At the rev-vdW-DF2 level, Ti5SSe5Te4 [P3m1] shows a formation energy of -1.00 eV per atom.